Task: estimate the r²SCAN+rVV10 result for isolated manganese adatom on an unsupported 2H-WSe2 monolayer.
Answer: most stable charge with Fermi level in mid gap 1 e

Q: What does dielectric-dependent range-separated hybrid r²SCAN give for an intralayer N interstitial in free-standing monolayer InSe?
A: The most stable charge with Fermi level in mid gap is 0.00 e, the highest stable charge is 1 e and the lowest stable charge is -1 e.